Computed values

With HSE06 on r2SCAN geometries, we obtain for an O atom (bonded to 3 In and 1 Ga at 1.82 to 2.34 Å) in amorphous ternary oxide containing indium and gallium in a mole ratio of 3 to 1 (non-defective cell, melt-quench realization 3) (remark: such values missed their lab check; a learned potential made the glass) a quadrupole coupling C_Q of ¹⁷O of -1.89 MHz.
With scalar-relativistic PBE0, we obtain for a single gas-phase pair of neutral Si and La atoms (lowest-energy state found, separate α and β spatial orbitals) (remark: unlike r2SCAN's) a net number of unpaired spins (0.25 Å apart) of 5 and a net number of unpaired spins (0.3 Å apart) of 5.